Simulation summary

rev-vdW-DF2 predicts that W_Si in Ti5Si3(0001) (top surface layer, Si/Ti-terminated) has a vertical offset of W above the highest atoms of the clean substrate of -0.03 angstrom, a distance of W from the ideal lattice position of 0.03 angstrom, a shortest W–Ti distance of 2.49 angstrom, a shortest W–Si distance of 2.95 angstrom, a QTAIM charge of W of -1.23 e and a largest shift in a host atom's position of 0.25 angstrom.